Calculated properties

MnNi4Ge, (100) film, about 11 Å thick (on the ordered crystal's own axes), with Fe for the outermost Ni by hybrid DFT (HSE06) (remark: doubtful) -> work function Φ 3.8 eV
Zr2PdGa (P4/mmm), (110) surface, 4.3 Å film by hybrid DFT (HSE06) -> electronic density of states near the Fermi level (within about 0.2 eV) 0.880 states/eV per atom
hexagonal Ta$_{2}$Ni$_{3}$Zn (No. 194), (10$\bar{1}$0)-oriented surface, thickness t = 4.2 Å by hybrid DFT (HSE06) -> electronic density of states near the Fermi level (within about 0.2 eV) 0.552 states/eV per atom
monoclinic Nb$_{2}$AsP (No. 5), Ta$_{Nb}$ (site 5 of 5), 1 of 16 replaced by hybrid DFT (HSE06) (remark: doubtful: the k-points may have missed a band edge, or a crossing of bands) -> calculated largest spacing between adjacent energy levels near the Fermi level 0.298 eV, calculated electronic gap between occupied and empty levels 0.298 eV